ordered Hg0.2Zn0.8Te (R3m), under uniaxial strain of +1% in the [0001] direction by PET-MAD-S 1.6 (machine-learned potential) => V/N 30.0 Å^3/atom
ZrSn2S6 (R-3) by r²SCAN+rVV10+SOC => electron band mass 0.52 m0
Mg2Zn2SSe3 (R3m), on the lattice of Cd2Zn2SSe3 by DFT-r2SCAN => hole effective mass (harmonic mean over directions) 0.457 m0
In8Co (P-62m), under biaxial strain of +0.75% in the (0001) plane by DFT-r2SCAN (remark: doubtful) => total energy per atom referenced to zero strain 0.461 meV per atom
Mg3Pd4Ga2 (P-3m1), -2.4% biaxial strain in the (0001) plane by DFT-r2SCAN => unit-cell parameter a 4.271 angstrom, length of lattice vector c 8.528 angstrom, volumetric mass density 7.864 g/cm³, mean nearest-neighbor separation 2.616 angstrom, shortest Mg–neighbor distance in the first coordination shell 2.614 angstrom, maximum distance from Mg to its first-shell neighbors 3.260 angstrom
Ti4SiC5 (R3m) by MS1 (remark: doubtful: it includes the strain energy of another functional's geometry) => E_form 0.25 eV atom⁻¹
In3Al5Sb7As (R3m) by DFT-HSE06 => computed VBM–CBM gap 0.40 eV
Sc5Ru4Ga (P4/mmm) by DFT-PBEsol => E_form -0.57 eV atom⁻¹
Cu2Pt (P-3m1) by mBEEF => V/N 12.7 Å^3/atom
Ag2MgGeS4 (I-42m) by DFT-r2SCAN => E_form -0.64 eV atom⁻¹
La2Sn2O5Se2 (I4/mmm) by mBJ => computed minimum vertical band gap 0.716 eV
Rb4CsH5 (R-3m) by PBEsol+D3 (remark: doubtful: it includes the strain energy of another functional's geometry) => E_form -0.34 eV atom⁻¹
InFe2Si (P4/mmm), ferromagnetic (110) planes stacked antiferromagnetically by TM => density of electronic states g(E) within roughly 0.4 eV on either side of the Fermi level 1.130 states/eV per atom, maximum spin magnetic moment on a single atom 0.022 μ_B, E − EFM (reference started ferromagnetic) 13.49 meV per Fe atom
Cu2BiScSe4 (Amm2) by mBEEF (remark: doubtful: it includes the strain energy of another functional's geometry) => E_form -0.58 eV atom⁻¹
Al7P3As3Sb (Imm2) by DFT-r2SCAN (remark: doubtful) => electron band mass 0.52 m0
AlMnNb (P6_3/mmc), ferromagnetic configuration by HISS => density of electronic states g(E) within roughly 0.4 eV on either side of the Fermi level 0.408 states/eV per atom, spin polarisation of the electronic states near the Fermi level 17.81 %, maximum spin magnetic moment on a single atom 4.190 μ_B
HfBi2BaO6 (R3), [0001]–[1-100] shear strain: +2.25% by DD-r²SCANH => computed VBM–CBM gap 4.52 eV
ZrRb2Br5Cl (I4mm) by DFT-r2SCAN => computed VBM–CBM gap 3.09 eV
boron nitride (BN) (F-43m), [110]–[001] shear strain: +1.2% by DFT-HSE06 => mean nearest-neighbor separation 1.550 angstrom, shortest N–neighbor distance in the first coordination shell 1.550 angstrom, maximum distance from N to its first-shell neighbors 1.566 angstrom
ZrPdSi (Pnma), at 4 GPa by HISS => V/N 15.9 Å^3/atom
Al2Sr2O5 (Immm) by DFT (LDA) => electron band mass 0.48 m0
In4Ir5Hf (P4/mmm) by DFT-r2SCAN => volumetric mass density 15.66 g/cm³, mean nearest-neighbor separation 2.798 angstrom, unit-cell parameter a 3.084 angstrom, length of lattice vector c 17.83 angstrom, mean In-site bond distance (CN = 8) 2.825 angstrom
ordered CaSn0.5Ge0.5O3 (I4/m) by DFT-HSE06 => computed minimum vertical band gap 3.908 eV, median ħω of optical transitions 11.23 eV
Al2HgO4 (P-42m) by MS-PBEl => V/N 13.9 Å^3/atom